Calculated properties

a (11-20)-oriented Mn3FeSi4 surface [R3] was studied in r²SCAN, where its E_surf equals 1.8 J/m^2. Within r²SCAN+rVV10, TaNbTe4 [P1] is found to have a K0 of 41 GPa. a (10-10)-oriented Ti3MoGa2 surface [P-3m1] was studied in r²SCAN, where its E_surf equals 2.3 J/m^2. Within r²SCAN+rVV10, BaSCl [Immm] is found to have a calculated band gap of 2.6 eV. Hf4NbSn3 [I4/mcm] was studied in r²SCAN, where its V/N equals 21 Å³ per atom. When BaSiF6 (R-3m) is measured, the density is 4.29 g/cm³ (294 K). Within r²SCAN, BaSiF6 [R-3m] is found to have a ρ_calc of 4.44 g/cm³, an E_hull (compound itself excluded from the hull) of -159 meV atom⁻¹ and a cohesion energy of 5.34 eV atom⁻¹. Within r²SCAN+D4, C2H6Te2 [C2/c] is found to have a lattice energy UL of 74.6 kJ mol⁻¹. monoclinic K2TeBr6 [P21/c] was studied in r²SCAN+rVV10, where its modulus of rigidity equals 6 GPa and its Young's modulus equals 15 GPa.